Calculated properties

We ran Vashishta (force field) on 8H-carborundum (P63mc) (+1% [1-100] uniaxial strain) and found that its strain-induced change in total energy is 1.062 meV atom⁻¹ and its uniaxial tensile stress (negative in compression) is 3.288 GPa.
When Cu2InGaO4 (P2/m) (-2% [100] uniaxial strain) is calculated with B3LYP, the calculated minimum direct energy gap is 2.652 eV.